First-principles data

Task: estimate the PET-OMat-S (machine-learned potential) result for MgCuAs(10-10) in #186 (slab thickness = 17.7 Å).
Answer: surface energy 1.0 J m-2